Computed values

When the reaction HfCp2Cl2 → C10H9Cl2Hf* + H* (by C-H scission; HfCp2Cl2 = dichlorobis(cyclopentadienyl)hafnium) on pristine Ru(0001) (1.01 nm² surface unit cell) is calculated with r²SCAN+rVV10 (remark: other bonds change too), the d_TS(C–H) of the bond cleaved in the reaction is 1.47 Å, the lower limit of the transition-state imaginary frequency is 827 1/cm and the ZPE correction to the transition-state energy, relative to the separated reactants is -0.23 eV.